Computed values

Calculations on scheelite CeNbO4 with DFT-PBE yield a density of 5.85 g/cm³, an energy above competing phases of -63 meV/atom and a cohesive energy of 7.04 eV/atom.
Calculations on magnesium ruthenium hydride (Mg2RuH6) (Fm-3m) with DFT-PBE yield a volume of 8.1 Å³/atom.
Calculations on molybdenum iron silicide (MoFe3Si6) (P-4c2) with DFT (r2SCAN) yield an energy of formation of -0.11 eV/atom.
Calculations on sodium niobium fluoride (NaNbF6) (Fm-3m) with DFT (r2SCAN) yield a shear modulus of 11 GPa and a Young's modulus of 29 GPa.